First-principles data

Al₃O₃N [R3̄m, rhombohedral], Al_N, in the growth that favours it most; r2SCAN with HSE06 band edges; formation energy in the -2 charge state with the Fermi level at the valence band maximum 20.56 eV
HfC₀.₅N₀.₅ [Fm3̄m, cubic], random substitutional alloy; r²SCAN; ΔH_f -1.56 eV atom⁻¹
Cu2GaBS4 [I-4], Si on Ga's site; HSE06; E(+/-) - E_VBM 2.16 eV; E_CBM - E(+/-) 0.92 eV; E(-/3-) - E_VBM 2.93 eV; E_CBM - E(-/3-) 0.15 eV
Ag₂SnTe₂S [Cmc2₁, orthorhombic], V_S, in the growth that favours it most; r2SCAN+rVV10 with HSE06 band edges (remark: further charges may be stable); formation energy in the -1 charge state with the Fermi level at the valence band maximum 1.47 eV; formation energy in the -2 charge state with the Fermi level at the valence band maximum 1.68 eV